First-principles data

r2SCAN+rVV10 gives one Li atom on free-standing monolayer 1H-MoS2 with one S vacancy in the top face, under 4% biaxial tensile strain (at the energy maximum along the penetration reaction coordinate) a deformation energy, E_def, of the 2D sheet of 1.90 eV.

r2SCAN+rVV10 predicts that single Re atom on freestanding pristine monolayer WS2 in the 1H phase (at the energy maximum along the penetration reaction coordinate) has a deformation energy, E_def, of the 2D sheet of 8.14 eV.

r2SCAN+rVV10 gives single-atom Sn on a suspended graphene sheet with a 4O-substituted divacancy rim (at the energy maximum along the penetration reaction coordinate) a deformation energy, E_def, of the 2D sheet of 4.22 eV.

r2SCAN+rVV10 predicts that single V atom on suspended graphene with one C vacancy and N substituted at all 3 rim sites (at the energy maximum along the penetration reaction coordinate) has a deformation energy, E_def, of the 2D sheet of 2.46 eV.

rev-vdW-DF2 predicts that one Cr atom on free-standing monolayer 1H-NbS2 with one S vacancy in the upper face (at the transition state for passing through) has a deformation energy, E_def, of the 2D sheet of 3.59 eV.

r2SCAN+rVV10 gives Ca adatom on a free-standing GaSe monolayer containing a single top-layer Se vacancy (at the energy maximum along the penetration reaction coordinate) a deformation energy, E_def, of the 2D sheet of 4.52 eV.

r2SCAN+rVV10 predicts that one nickel atom on an unsupported, defect-free monolayer of 1T-PtSe2 (at the energy maximum along the penetration reaction coordinate) has a deformation energy, E_def, of the 2D sheet of 3.71 eV.

r2SCAN+rVV10 predicts that one Y atom on free-standing monolayer h-BN with a divacancy (at the transition state for passing through) has a deformation energy, E_def, of the 2D sheet of 2.55 eV.

r2SCAN+rVV10 gives one Ag atom on free-standing monolayer 1H-MoS2 with one S vacancy in the upper face, at 4% biaxial tension (at the transition state for passing through) a deformation energy, E_def, of the 2D sheet of 3.62 eV.

r2SCAN+rVV10 predicts that one Ti atom on suspended single-layer 1H-MoS2 with a pair of neighbouring V_S in the upper face (at the energy maximum along the penetration reaction coordinate) has a deformation energy, E_def, of the 2D sheet of 5.05 eV.

rev-vdW-DF2 gives single Sr atom on freestanding pristine monolayer TaS2 in the 1H phase (at the energy maximum along the penetration reaction coordinate) a deformation energy, E_def, of the 2D sheet of 6.66 eV.

r2SCAN+rVV10 gives one Pd atom on free-standing pristine monolayer h-BN, at 6% biaxial tension (at the transition state for passing through) a deformation energy, E_def, of the 2D sheet of 7.34 eV.

r2SCAN+rVV10 predicts that single Cs atom on freestanding 1H-WS2 monolayer with two adjacent S column vacancies (four S atoms missing) (at the energy maximum along the penetration reaction coordinate) has a deformation energy, E_def, of the 2D sheet of 3.70 eV.

r2SCAN+rVV10 predicts that Rh/1T-PtSe2 monolayer with one upper-face Se monovacancy (one Rh atom, no substrate) (at the energy maximum along the penetration reaction coordinate) has a deformation energy, E_def, of the 2D sheet of 2.63 eV.

rev-vdW-DF2 gives single Ni atom on freestanding pristine monolayer TaS2 in the 1H phase (at the energy maximum along the penetration reaction coordinate) a deformation energy, E_def, of the 2D sheet of 2.38 eV.

r2SCAN+rVV10 gives Au single atom on a free-standing 1H-WSe2 monolayer with a single O-for-Se substitution in the top Se layer (at the energy maximum along the penetration reaction coordinate) a deformation energy, E_def, of the 2D sheet of 6.61 eV.

r2SCAN+rVV10 gives one Al atom on free-standing monolayer 1H-MoSe2 with one Se vacancy in the upper face (at the transition state for passing through) a deformation energy, E_def, of the 2D sheet of 5.11 eV.

r2SCAN+rVV10 gives single-atom Pd on a suspended graphene sheet with a 4O-substituted divacancy rim (at the energy maximum along the penetration reaction coordinate) a deformation energy, E_def, of the 2D sheet of 3.54 eV.

r2SCAN+rVV10 gives one Kr atom on suspended graphene with a hexagonal hexavacancy whose 6 edge carbons are substituted with N (activated complex for permeation) a membrane deformation energy of 0.06 eV and a net spin magnetisation of 0.00 μ_B.

r2SCAN+rVV10 gives one potassium atom on free-standing graphene with a single carbon vacancy whose 3 rim atoms are replaced by nitrogen (at the energy maximum along the penetration reaction coordinate) a deformation energy, E_def, of the 2D sheet of 6.54 eV.

r2SCAN+rVV10 predicts that one Mn atom on free-standing nanoporous graphene with a pore made by removing one carbon hexagon, its 6 rim atoms replaced by O (at the energy maximum along the penetration reaction coordinate) has a deformation energy, E_def, of the 2D sheet of 1.32 eV.

r2SCAN+rVV10 predicts that one nickel atom on an unsupported, defect-free monolayer of 1T-TiS2 (at the energy maximum along the penetration reaction coordinate) has a deformation energy, E_def, of the 2D sheet of 1.95 eV.

r2SCAN+rVV10 gives one iron atom on an unsupported, defect-free monolayer of 1T-HfS2 (at the energy maximum along the penetration reaction coordinate) a deformation energy, E_def, of the 2D sheet of 2.87 eV.

r2SCAN+rVV10 predicts that single Sn atom on freestanding pristine monolayer WS2 in the 1H phase (at the energy maximum along the penetration reaction coordinate) has a deformation energy, E_def, of the 2D sheet of 9.14 eV.

rev-vdW-DF2 gives single Sr atom on freestanding pristine monolayer NbS2 in the 1H phase (at the energy maximum along the penetration reaction coordinate) a deformation energy, E_def, of the 2D sheet of 6.18 eV.

r2SCAN+rVV10 predicts that Rh single atom on a free-standing 1H-MoTe2 monolayer with a single O-for-Te substitution in the top Te layer (at the energy maximum along the penetration reaction coordinate) has a deformation energy, E_def, of the 2D sheet of 2.25 eV.

r2SCAN+rVV10 predicts that one W atom on free-standing pristine monolayer 1T-PtS2 (at the transition state for passing through) has a deformation energy, E_def, of the 2D sheet of 6.34 eV.

r2SCAN+rVV10 gives one Zn atom on free-standing monolayer h-BN with a Stone-Wales defect (at the transition state for passing through) (remark: the atom heals the defect) a deformation energy, E_def, of the 2D sheet of 3.99 eV.

rev-vdW-DF2 gives lone yttrium atom on a free-standing one-layer 1H-NbS2 membrane with one vacant S column (two S atoms missing) (at the energy maximum along the penetration reaction coordinate) a deformation energy, E_def, of the 2D sheet of 3.21 eV.

r2SCAN+rVV10 predicts that one Cu atom on free-standing monolayer 1H-WSe2 with O in place of one Se of the upper face (at the transition state for passing through) has a deformation energy, E_def, of the 2D sheet of 5.32 eV.

r2SCAN+rVV10 predicts that one Mn atom on suspended single-layer 1H-WS2 with a pair of neighbouring V_S in the upper face (at the energy maximum along the penetration reaction coordinate) has a deformation energy, E_def, of the 2D sheet of 4.45 eV.

rev-vdW-DF2 predicts that single Nb atom on suspended single-layer 1H-TaS2 with one V_S in the top face (at the energy maximum along the penetration reaction coordinate) has a deformation energy, E_def, of the 2D sheet of 3.78 eV.